LaAgOSe (P4/nmm) by r²SCAN => ΔEf -2.3 eV atom⁻¹
tetragonal Ni4GeSi (P4/mmm) by MS-B86bl (remark: doubtful: it includes the strain energy of another functional's geometry) => ΔEf -0.3 eV atom⁻¹
orthorhombic Ag2RaSiTe4 (I222) by r²SCAN => ΔEf -0.6 eV atom⁻¹
CoPt6Mn5 (Cmmm) by PET-OMat-S (machine-learned potential) => ΔEf -0.3 eV atom⁻¹